amorphous InGaZnO4 (cooled at 270 K/ps), O atom (bonded to 1 In and 3 Ga; 2.94 Å from the defect) at interstitial H (charge -1; as H on metal; nearest metals Ga at 1.7 Å, In at 2.3 Å, Ga at 2.5 Å, Ga at 2.6 Å and Zn at 3.1 Å) / HSE06 on r2SCAN geometries (remark: such values missed their lab check; a learned potential made the glass; usually not the lowest form at this charge) / oxygen-17 quadrupolar coupling C_Q 3.48 MHz